DFT results

At the r2SCAN level, the Cl_O defect in a-In-Ga-Zn-O with a cation ratio of In:Ga:Zn = 1:1:2 (O site coordinated by two Zn (1.98, 2.13 Å) and two In (2.11, 2.21 Å) in the pristine host, Fermi level at CBM, relative to ½Cl$_2$ and ½O$_2$) (remark: a learned potential made the glass; not checked against measurements; one site in one model; in a larger cell the conduction band may take its electrons) shows a defect formation energy E^f[X^q] for q = -1 of 4.51 eV.
At the binary-encounter-Bethe (BEB) theory on Hartree-Fock orbitals with an ωB97M-V threshold level, gaseous BH3(NMe3) (name: trihydrido(trimethylamine)boron) (remark: not checked against measurements) shows a maximum total ionisation cross section by electron impact of 13.5 Å² and an electron impact energy at maximum σ$_{ion}$ of 74 eV.